First-principles data

At the r²SCAN+rVV10 level, tetragonal Al2Fe2Y (I4/mmm) (remark: doubtful: it includes the strain energy of another functional's geometry) shows a formation energy of -0.12 eV/atom.
According to PBEsol, rhombohedral Ru12YB6 (R-3m) has a formation energy of -0.23 eV/atom.
According to BLYP, monoclinic HfSr2SbO6 (P2_1/c) (remark: doubtful: it includes the strain energy of another functional's geometry) has a formation energy of -2.68 eV/atom.
At the LDA level, orthorhombic Al2Ru3Cr (Cmmm) (remark: doubtful) shows a formation energy of -0.39 eV/atom.
According to WC, tetragonal Pb3Sr4O10 (I4/mmm) (remark: doubtful: it includes the strain energy of another functional's geometry) has a formation energy of -1.82 eV/atom.
At the BEEF-vdW level, LaCuInGa2 (Imm2) shows a formation energy of -0.46 eV/atom.
At the SG4 level, cubic SnTa3 (Pm-3n) shows a formation energy of -0.13 eV/atom.
At the MACE-MPA-0 (machine-learned potential) level, trigonal PbBe2S3 (P-3m1) shows a formation energy of -0.36 eV/atom.
At the PET-MAD-S 1.6 (machine-learned potential) level, orthorhombic Zn2Cd4MgTe7 (Imm2) shows a formation energy of -0.65 eV/atom.
According to vdW-DF2, trigonal PtSn3S8 (P-3m1) has a formation energy of -0.42 eV/atom.
At the SevenNet-0 (machine-learned potential) level, trigonal BeCaPH (P3m1) shows a formation energy of -0.82 eV/atom.
At the PBEsol level, rhombohedral copper aluminium disulphide (CuAlS2) (R3m) shows a formation energy of -0.77 eV/atom.
At the r²SCAN+rVV10 level, VTiMoS6 (P3m1) shows a formation energy of -1.20 eV/atom.
According to PET-OMat-S (machine-learned potential), trigonal Sr2CN2H2 (P-3m1) has a formation energy of -0.77 eV/atom.
At the PET-OMat-S (machine-learned potential) level, tetragonal Ta6W (I4/mmm) shows a formation energy of -0.02 eV/atom.
At the LAK level, monoclinic tristrontium tungstate (Sr3WO6) (C2/m) (remark: doubtful: it includes the strain energy of another functional's geometry) shows a formation energy of -3.04 eV/atom.